Computed values

At the DFT (r2SCAN) level, CdNi2O4 (R-3m, no. 166) (remark: the magnetic order is undecided) shows a largest atomic moment of 1.12 μB, a magnetisation of 0.00 T and a size of the spin polarisation at Fermi level of 0.00 %.

According to r2SCAN+rVV10, B2BeSe4 (I-4, no. 82) has a volume of 16.9 Å³/atom.